Calculated properties

1. intermetallic Sc₆Cu₅Zn(010) (Cmmm, orthorhombic), thickness t = 13.7 Å: r2SCAN+D3(BJ) vacuum work function 3.63 eV
2. intermetallic Au₂Cu₂Sn₃Bi(112̄0) (P3m1, trigonal), thickness t = 8.6 Å: r2SCAN surface energy γ 0.70 J/m²